At the r2SCAN with spin–orbit coupling level, Ag2TeS3 (space group Cmc21) shows a spin splitting ΔEVB of 49 meV and a conduction-band spin splitting of 18 meV.